[ωB97M-V//r2SCAN+rVV10] CF2/TiO2-terminated tetragonal SrTiO3(001) (clean), coverage 0.83 per nm², intact (remark: not checked against measurements; the real surface's reconstruction is left out; at best metastable, as a reacted form is lower in r2SCAN+rVV10): adsorption energy, defined as E(adsorbate/surface) − E(surface) − E(free adsorbate) = -2.13 eV
[RPBE//rev-vdW-DF2] Al(CH3)3* on Al-terminated Al3Ti(110) precovered with 17.1 Al*/nm², 1.4 nm² cell (remark: the same calculation in rev-vdW-DF2 missed its lab check on clean surfaces): energy of adsorption (negative = exothermic) = 0.11 eV
[optB88-vdW//rev-vdW-DF2] SiH2I2 adsorbed on the I-precovered Si-terminated C54-TiSi2(111) surface (5.9 I/nm²), 1.36 nm² cell (remark: the same calculation in rev-vdW-DF2 missed its lab check on clean surfaces; the layer has a lower arrangement that the search missed): energy of adsorption (negative = exothermic) = -0.66 eV
[r2SCAN+rVV10] MoOCl4 on clean Ge(100)-p(2×2) with buckled dimers, coverage 0.78 per nm², intact (remark: this method missed its lab check; at best metastable, as a reacted form is lower in r2SCAN+rVV10): adsorption energy, defined as E(adsorbate/surface) − E(surface) − E(free adsorbate) = -2.62 eV
[ωB97M-V//r2SCAN+rVV10] NF3* on rutile TiO2(110) chlorinated with 2.6 on-top and 2.6 bridging Cl per nm², coverage 0.87 per nm², intact (remark: not checked against measurements; depends on the slab's thickness): adsorption energy, defined as E(adsorbate/surface) − E(surface) − E(free adsorbate) = -0.46 eV
[ωB97M-V//r2SCAN+rVV10] N2/MgO(100), clean surface, coverage 0.71 per nm², intact: adsorption energy, defined as E(adsorbate/surface) − E(surface) − E(free adsorbate) = -0.17 eV
[vdW-DF2] OH on Co(0001)-(1×1)-H with H in fcc hollow sites, coverage 1.19 per nm², intact (remark: not checked against measurements; at best metastable, as a reacted form is lower in r2SCAN+rVV10; a bond of the surface opens): adsorption energy, defined as E(adsorbate/surface) − E(surface) − E(free adsorbate) = -1.92 eV
[rev-vdW-DF2] SiHBr3 adsorbed on Si-terminated Mo5Si3(110) (remark: this method missed its lab check): energy of adsorption (negative = exothermic) = -0.53 eV, E_form (ref. HBr(g), SiH4(g), H2(g)) = -2.82 eV
[r2SCAN+rVV10//rev-vdW-DF2] NO adsorbed on Ru(0001) precovered with 9.8 O per nm², 1.02 nm² cell (remark: the same calculation in rev-vdW-DF2 missed its lab check on clean surfaces): energy of adsorption (negative = exothermic) = -2.42 eV, change in adsorption energy relative to the clean surface (positive = weaker binding) = 0.48 eV
[HSE06-D3//r2SCAN+rVV10] C2H4 on hydroxylated β-Ga2O3(010) with 5.8 μ1-OH and 5.8 bridging OH per nm², coverage 0.73 per nm², intact (remark: not checked against measurements): adsorption energy, defined as E(adsorbate/surface) − E(surface) − E(free adsorbate) = -0.38 eV
[optB88-vdW//rev-vdW-DF2] tmeda adsorbed on Al-terminated Ni2Al3(10-11), tmeda: tetramethylethylenediamine (remark: the same calculation in rev-vdW-DF2 missed its lab check): energy of adsorption (negative = exothermic) = -1.72 eV, E_form (ref. CH4(g), NH3(g), H2(g)) = 3.99 eV
[ωB97M-V//r2SCAN+rVV10] SiMe3Cl adsorbed on InP(100)-(2×2), ending in P dimers with one H each, coverage 0.72 per nm², intact (remark: not checked against measurements): adsorption energy, defined as E(adsorbate/surface) − E(surface) − E(free adsorbate) = -0.66 eV
[RPBE//rev-vdW-DF2] SiH3CH3 adsorbed on the W-precovered (18.5 nm⁻²), Si-terminated (112) surface of tetragonal WSi2, 1.24 nm² cell (remark: the same calculation in rev-vdW-DF2 missed its lab check on clean surfaces; an adsorbed state may be short-lived; it may split as it lands; the layer is metastable): energy of adsorption (negative = exothermic) = -2.27 eV
[RPBE//rev-vdW-DF2] atomic F adsorbed on Rh(100) (remark: the same calculation in rev-vdW-DF2 missed its lab check): energy of adsorption (negative = exothermic) = -3.53 eV, formation energy with HF(g) and H2(g) as reference states = 0.15 eV
[optB88-vdW//rev-vdW-DF2] N2H4 adsorbed on Ir(111) precovered with 7.8 Cl per nm², 1.03 nm² cell (remark: the same calculation in rev-vdW-DF2 missed its lab check on clean surfaces; the layer rearranges into a higher form than its reference, and a lower one may exist; the search may have missed a lower arrangement of the layer): energy of adsorption (negative = exothermic) = -2.22 eV, change in adsorption energy relative to the clean surface (positive = weaker binding) = -0.57 eV
[HSE06-D3//r2SCAN+rVV10] EtOH adsorbed on bare α-Al2O3(1-102), coverage 0.82 per nm², intact: adsorption energy, defined as E(adsorbate/surface) − E(surface) − E(free adsorbate) = -1.90 eV
[optB88-vdW//rev-vdW-DF2] SiCl4 on CoSi2(111), Si-terminated, precovered with iPr-dad (0.7 nm⁻²), 1.49 nm² cell, iPr-dad: 1,4-diisopropyl-1,4-diazabutadiene (remark: the same calculation in rev-vdW-DF2 missed its lab check on clean surfaces): energy of adsorption (negative = exothermic) = -0.68 eV
[rev-vdW-DF2] SiHCl3 adsorbed on Si-terminated IrSi(011) (axes b < a < c) precovered with 19.1 Ir per nm², 1.57 nm² cell (remark: this method missed its lab check on clean surfaces; the surface itself rearranges; it may split as it lands): energy of adsorption (negative = exothermic) = -0.72 eV
[r2SCAN+rVV10//rev-vdW-DF2] H2 adsorbed on Al/Ir-terminated IrAl(110) precovered with 8.8 Cl per nm², 1.02 nm² cell (remark: the same calculation in rev-vdW-DF2 missed its lab check on clean surfaces): energy of adsorption (negative = exothermic) = -0.04 eV
[r2SCAN+rVV10//rev-vdW-DF2] adsorbed atomic Cl on Si-terminated NbSi2(10-12) precovered with 11.7 × 10¹⁴ F atoms/cm², 1.53 nm² cell (remark: the same calculation in rev-vdW-DF2 missed its lab check on clean surfaces; the surface itself rearranges; the layer rearranges into a lower form than its reference; the layer has a lower arrangement that the search missed; may include a further rebuilding of the surface): energy of adsorption (negative = exothermic) = -3.92 eV
[optB88-vdW//rev-vdW-DF2] O-precovered Mo(110) (8.0 O per nm²) with adsorbed CH3, 1.12 nm² cell (remark: the same calculation in rev-vdW-DF2 missed its lab check on clean surfaces): energy of adsorption (negative = exothermic) = -2.19 eV, change in adsorption energy relative to the clean surface (positive = weaker binding) = 0.38 eV
[rev-vdW-DF2//r2SCAN+rVV10] Hf(NEtMe)4 adsorbed on Si0.5Ge0.5(100), with OH on each dimer's Si and H on its Ge, on alternate sides of the row, coverage 0.41 per nm², intact (remark: not checked against measurements; one random arrangement of the alloy; at best metastable, as a reacted form is lower in r2SCAN+rVV10): adsorption energy, defined as E(adsorbate/surface) − E(surface) − E(free adsorbate) = -0.89 eV
[r2SCAN+rVV10] Hf(NMe2)4 adsorbed on fluorinated rutile GeO2(110), with 5.6 terminal F and 5.6 bridging F per nm², coverage 0.93 per nm², intact (remark: not checked against measurements; the gap nearly closes, so it's sensitive to the cell and method; a lower structure may have been missed; depends on the slab's thickness): adsorption energy, defined as E(adsorbate/surface) − E(surface) − E(free adsorbate) = -1.66 eV
[RPBE//rev-vdW-DF2] NiCp(NO) adsorbed on Ni-terminated δ-Ni2Si(100) (axes b < a < c) precovered with 5.7 CH3 per nm², 1.05 nm² cell (remark: the same calculation in rev-vdW-DF2 missed its lab check on clean surfaces; the layer rearranges into a higher form than its reference, and a lower one may exist): energy of adsorption (negative = exothermic) = 0.43 eV